{"formula": "a-SiO2 with 4.1 OH/nm²", "case": "reaction O-H* + Si(OEt)4 → O-Si(OEt)3* + EtOH (first ligand exchange), surface cell area 1.45 nm²", "xc": "HSE06-D3(BJ)//r²SCAN+rVV10", "remark": "r2SCAN+rVV10 missed its lab check on barriers; one patch of a glass that a learned potential made", "activation barrier (from the adsorbed state) [eV]": 1.51, "transition-state energy (relative to the separated reactants) [eV]": -0.11, "reverse barrier (from the adsorbed products) [eV]": 1.49}
{"formula": "2×1-reconstructed Si(001) with rebonded SB steps, otherwise H-terminated", "case": "reaction Si2H6(g) → SiH3* + SiH3* (dissociative adsorption) at the two atoms of the upper terrace's last dimer (bare Si and bare Si), surface cell area 4.73 nm²", "xc": "HSE06-D3(BJ)//r²SCAN+rVV10", "remark": "r2SCAN+rVV10 missed its lab check on barriers", "activation barrier (from the adsorbed state) [eV]": 0.54, "transition-state energy (relative to the separated reactants) [eV]": 0.03, "reverse barrier [eV]": 2.74, "overall barrier (largest rise from any state to a later one) [eV]": 0.54}
{"formula": "otherwise H-covered Si(110)", "case": "reaction PH3(g) → PH2* + H* (dissociative adsorption; PH2 goes to the Si atom and H to the Ge atom) at two bonded surface atoms (bare Si and bare Ge), 1.25 nm² cell", "xc": "rev-vdW-DF2//r²SCAN+rVV10", "remark": "r2SCAN+rVV10 missed its lab check on barriers", "activation barrier (from the adsorbed state) [eV]": 0.72, "transition-state energy (relative to the separated reactants) [eV]": -0.22, "reverse barrier [eV]": 1.48}